Computed values

Task: estimate the rev-vdW-DF2 result for the elementary step CH<sub>3</sub>OH* + O* → CH<sub>3</sub>O* + OH* on Ru(10-15) (remark: the barrier may be too low, as DFT didn't follow the whole path).
Answer: O-H distance in the transition state (breaking bond) 1.33 Å, H-O distance in the transition state (forming bond) 1.14 Å, magnitude of the transition state's imaginary frequency (rigid slab) 618 cm-1, net Bader charge on the adsorbate in the transition state -0.94 e and zero-point correction to the forward barrier -0.13 eV

Q: What does rev-vdW-DF2 give for the reaction COH* → CO* + H* on Mo(110)?
A: The O-H distance in the transition state (breaking bond) is 1.25 Å, the magnitude of the transition state's imaginary frequency (rigid slab) is 1482 cm-1, the net Bader charge on the adsorbate in the transition state is -0.97 e and the zero-point correction to the forward barrier is -0.18 eV.

Q: What does rev-vdW-DF2 give for the surface reaction hfac(ads) + HCOOH(ads) → Hhfac(ads) + HCOO(ads) on Ir(111) (Hhfac: hexafluoroacetylacetone (enol), hfac: hexafluoroacetylacetonate)?
A: The O-H distance in the transition state (breaking bond) is 1.26 Å, the O-H distance in the transition state (forming bond) is 1.16 Å, the magnitude of the transition state's imaginary frequency (rigid slab) is 203 cm-1, the net Bader charge on the adsorbate in the transition state is -1.01 e and the zero-point correction to the forward barrier is -0.06 eV.

Task: estimate the rev-vdW-DF2 result for the reaction CH3C(CH)OH* → CH3C(CH)O* + H* on Al-terminated RuAl(100).
Answer: O-H distance in the transition state (breaking bond) 1.22 Å, magnitude of the transition state's imaginary frequency (rigid slab) 1164 cm-1, net Bader charge on the adsorbate in the transition state -1.29 e and zero-point correction to the forward barrier -0.16 eV

Task: estimate the rev-vdW-DF2 result for the dissociation of adsorbed COOH into adsorbed CO<sub>2</sub> and H on Cu(111).
Answer: O-H distance in the transition state (breaking bond) 1.46 Å, magnitude of the transition state's imaginary frequency (rigid slab) 1432 cm-1, net Bader charge on the adsorbate in the transition state -0.54 e and zero-point correction to the forward barrier -0.23 eV

Q: What does rev-vdW-DF2 give for the dissociation of adsorbed CHOH into adsorbed HCO and H on Rh(111)?
A: The O-H distance in the transition state (breaking bond) is 1.45 Å, the magnitude of the transition state's imaginary frequency (rigid slab) is 815 cm-1, the net Bader charge on the adsorbate in the transition state is 0.01 e and the zero-point correction to the forward barrier is -0.18 eV.

Q: What does rev-vdW-DF2 give for the reaction CH2C(CH)OH* → CH2C(CH)O* + H* on Ni(111)?
A: The O-H distance in the transition state (breaking bond) is 1.39 Å, the magnitude of the transition state's imaginary frequency (rigid slab) is 1185 cm-1, the net Bader charge on the adsorbate in the transition state is -0.67 e and the zero-point correction to the forward barrier is -0.19 eV.

Q: What does rev-vdW-DF2 give for the reaction CH3C(CH3)OH* → CH3C(CH3)O* + H* on W(110)?
A: The O-H distance in the transition state (breaking bond) is 1.30 Å, the magnitude of the transition state's imaginary frequency (rigid slab) is 1360 cm-1, the net Bader charge on the adsorbate in the transition state is -0.79 e and the zero-point correction to the forward barrier is -0.18 eV.